| Formula | Functional | Al–N distance in the transition state, breaking bond [Å] | Magnitude of the TS imaginary frequency with the slab atoms held fixed [cm-1] | q_ads(TS), net Bader charge [e] | Zero-point energy contribution to the forward activation barrier [eV] |
|---|---|---|---|---|---|
| the reaction Al(N(CH3)2)(CH3)* → Al(CH3)* + N(CH3)2* on Al-terminated D023-ZrAl3(110) | rev-vdW-DF2 | 3.08 | 115 | -0.81 | -0.04 |